1. Pt$_{5}$PbSi in P4/mmm, (001) slab, sites: 1: RPA, on RPBE's structures RPA adsorption energy of O 1.20 eV